Computed values

When a (311) slab of purple plague (gold dialuminide) (thickness t = 16.3 Å) is calculated with DFT-HSE06, the workfunction is 4.63 eV.
When the (100) MgZr3N4 surface (space group I4/mmm) (thickness t = 4.5 Å) is calculated with HISS, the workfunction is 1.82 eV.
We ran r2SCAN+rVV10 on the neutral O vacancy (V_O) (site 4 of 6) in WTi3O8 (space group Pmm2) (supercell of 24 atoms) (remark: doubtful: the average over energy may be far from the value at the Fermi level itself, and can even change the other way) and found that its DOS within ~0.4 eV of E_F is 0.319 states/eV per atom.
When Y2Sc3SiTe5 (space group C2/m) is calculated with MACE-MPA-0 (machine-learned potential), the shear sound speed (polycrystalline) is 2.533 km/s and the Debye characteristic temperature from elastic data is 271.8 K.
When the neutral Al vacancy (V_Al) (next to 8 Al and 4 Ta) in Ta2CuAl5 (space group P4/mmm) (supercell of 32 atoms) is calculated with HSE03, the DOS within ~0.4 eV of E_F is 0.553 states/eV per atom.
When a Ga substitutional (Ga_Ti) in α-titanium (doped with 3.12% gallium) is calculated with r2SCAN-L, the DOS within ~0.4 eV of E_F is 1.214 states/eV per atom.
We ran DFT-PBEsol on the (11-20) surface of CsNiBr3 (space group P63/mmc) (11.1 Å film) and found that its maximum atom-resolved spin moment is 1.372 μ_B.
We ran DFT-HSE06 on the neutral H vacancy (V_H) in a sheet of YHBrI (supercell of 36 atoms) (remark: doubtful) and found that its ionization energy is 4.33 eV.